According to rev-vdW-DF2, COOH/Ir(211) has a shortest adsorbate-to-substrate O–Ir bond distance of 2.12 Å, a shortest adsorbate-to-substrate C–Ir bond distance of 1.98 Å, a d_max(O-C) within the adsorbate of 1.33 Å and an intra-adsorbate O–H bond length of 0.98 Å.
According to rev-vdW-DF2, O atom adsorbed on bare IrO2(110) (coverage of 0.83 nm⁻²) (remark: the thin slab distorts) has a shortest O(adsorbate)-Ir(surface) bond length of 1.77 Å.